{"compound": "ZnNa2SiSe4", "space_group": "I-4", "method": "hybrid DFT (HSE06)", "a [angstrom]": 6.583, "cell length c [angstrom]": 9.591, "density [g/cm3]": 3.638, "mean NN distance [angstrom]": 2.458, "minimum first-shell distance around Na [angstrom]": 2.840, "distance from Na to its farthest first-shell neighbor [angstrom]": 2.992}
{"compound": "AgCo3Ir2", "space_group": "P3m1", "method": "DFT-PBEsol", "a [angstrom]": 2.651, "cell length c [angstrom]": 12.75, "density [g/cm3]": 14.32, "mean NN distance [angstrom]": 2.523}
{"compound": "C8H6Se2", "space_group": "P21/c", "system": "at 4 gigapascals", "method": "HSE06+D3", "a [angstrom]": 9.094, "b-axis length [angstrom]": 5.326, "cell length c [angstrom]": 7.306, "density [g/cm3]": 2.650, "mean NN distance [angstrom]": 1.210, "minimum first-shell distance around Se [angstrom]": 1.841}
{"compound": "SnSi4C", "space_group": "Imm2", "system": "ε_biax = -3.6% in the (001) plane", "method": "DFT (r2SCAN)", "a [angstrom]": 3.534, "b-axis length [angstrom]": 3.642, "cell length c [angstrom]": 16.58, "density [g/cm3]": 3.783, "mean NN distance [angstrom]": 2.182, "minimum first-shell distance around Si [angstrom]": 2.013}